r²SCAN run on tetragonal CaAuAl in #129, (100) face, t_film = 10.7 Å finished: mean distance to the closest neighbouring atom = 2.764 Å, slab thickness d between the centres of the outermost atoms = 8.751 Å, min. internuclear distance = 2.539 Å
PBEsol run on Mg2VO4 in Fd-3m, P substituting for O, 1 in 16 finished: substitution energy = 5.7 eV
r²SCAN run on triclinic Y5Ir2 in #2, point defect Ru(Ir), 1/8 substitution finished: substitution energy = 1.2 eV
TM run on tetragonal Cs2SnCl2I2 in #139, (100) face, t_film = 13.8 Å finished: valence band maximum below the vacuum level = 4.6 eV
PET-OMAD-S (machine-learned potential) run on rhombohedral Pt2CuZn in #166, point defect V(Zn)^0, 36 atoms per supercell, pure elements as reference finished: formation energy = 1.2 eV
r²SCAN run on orthorhombic Sc5Sb4Se in #71, point defect Sb(i)^0, supercell of 30 atoms finished: density of states within about 0.4 eV of the Fermi energy = 0.272 states/eV per atom
TM run on cubic ScZrRh2 in #225, (110) face, t_film = 11.4 Å finished: density of states within about 0.2 eV of the Fermi energy = 0.561 states/eV per atom
r²SCAN run on Sc3Hf4Zr4 in P-1, neutral Sc vacancy (next to 5 Hf, 2 Sc and 5 Zr), 44-atom cell, from the pure elements finished: formation energy = 2.2 eV
LDA run on CoSe2, (100) slab, roughly 9 angstroms thick finished: workfunction = 5.3 eV
r²SCAN run on cubic TaFeRhZn in #216 finished: cell volume per atom = 14 Å^3/atom
PET-OMat-S (machine-learned potential) run on L21 MnCo2Si, point defect Ga(Si), 1/8 substitution finished: substitution energy = 0.6 eV
PBEsol run on HfAgZn, (100) slab, around 8 Å in thickness, indices relative to the ordered structure's axes, outermost Ag exchanged for Cu finished: workfunction = 3.9 eV
r²SCAN+D3(BJ)-ATM run on trigonal Rb3NaRu2O8 in #164, point defect V(Ru)^0, 42 atoms per supercell, pure elements as reference finished: formation energy = 10.2 eV
LDA run on triclinic VP2O7 in #1 finished: maximum local spin moment = 1.087 μ_B
PBEsol run on orthorhombic Ca6AgGa5 in #65 finished: lattice parameter along the a axis = 5.105 Å, unit-cell edge length b = 15.33 Å, length of lattice vector c = 7.256 Å, calculated density = 4.076 g/cm^3, mean distance to the closest neighbouring atom = 3.123 Å, min. internuclear distance = 3.117 Å
r²SCAN run on monoclinic La2ScPdO6 in #12, point defect H(i)^0, supercell of 30 atoms finished: largest host-atom relaxation distance = 0.545 Å